{"formula": "ZrPtS2Se2", "case": "two-dimensional crystal, uniaxial strain ε_xx = +3%, x ∥ shortest lattice vector", "xc": "MS2", "remark": "doubtful", "electron affinity [eV]": 5.19}
{"formula": "trigonal YLuAl2O6", "sg": "P-3m1", "case": "under biaxial strain of +1.6% in the (10-10) plane", "xc": "RPBE", "calculated band gap [eV]": 3.45}
{"formula": "tetragonal AlNbO4", "sg": "P-4m2", "xc": "MS2", "volume [Å³ per atom]": 9.9}
{"formula": "monoclinic ordered Sc0.5In0.25Al0.25N", "sg": "P2/m", "case": "under biaxial strain of -1.5% in the (001) plane", "xc": "GW (G0W0 from PBE)", "calculated band gap [eV]": 2.45}
{"formula": "rhombohedral Ga5AlSb6", "sg": "R3", "xc": "WC", "remark": "doubtful: the gap is so narrow that the bands may be crossed or inverted", "calculated band gap [eV]": 0.09}
{"formula": "cubic HfNiSi", "sg": "F-43m", "case": "+0.75% strain applied along the [001] axis", "xc": "optB86b-vdW", "volume [Å³ per atom]": 15.9}
{"formula": "hexagonal WPBr", "sg": "P-6m2", "case": "at 1 GPa", "xc": "LDA", "volume [Å³ per atom]": 17.1}
{"formula": "1T-TiSe2", "xc": "rev-vdW-DF2", "remark": "without LO-TO splitting", "highest zone-center phonon frequency [cm⁻¹]": 299}
{"formula": "orthorhombic NiCu", "sg": "Cmmm", "xc": "LDA", "remark": "doubtful: it includes the strain energy of another functional's geometry", "energy relative to the CuPt type structure [meV/atom]": 57.25}
{"formula": "hexagonal Hf2Nb3N5", "sg": "P-6m2", "xc": "LDA", "density of states within about 0.2 eV of the Fermi level [states/eV per atom]": 0.344}
{"formula": "monoclinic Ru2SnSeS2", "sg": "Pc", "xc": "PBEsol", "shortest distance from S to its first shell of neighbours [Å]": 2.255, "longest distance from S to its first shell of neighbours [Å]": 2.541}
{"formula": "trigonal MoCrS2Se2", "sg": "P3m1", "case": "under biaxial strain of -1.2% in the (0001) plane", "xc": "rev-vdW-DF2", "strain normal to the (0001) plane [%]": 1.027}
{"formula": "zinc-blende ZnS", "sg": "F-43m", "xc": "MACE-MPA-0+D3(BJ) (machine-learned potential)", "energy relative to the P63mc (form 1) structure [meV/atom]": -0.74}
{"formula": "cubic ordered Ba0.875Ca0.125ZrO3", "sg": "Pm-3m", "xc": "PBE", "lattice constant a [Å]": 8.439, "density [g/cm³]": 5.845, "mean distance to the nearest neighbour [Å]": 2.280}
{"formula": "tetragonal In2GaAl3P6", "sg": "P-4m2", "xc": "HSE06@PBE", "calculated smallest direct gap [eV]": 2.338}
{"formula": "trigonal Cu3S2Se", "sg": "P3m1", "case": "at 3 GPa", "xc": "vdW-DF", "volume [Å³ per atom]": 19.4}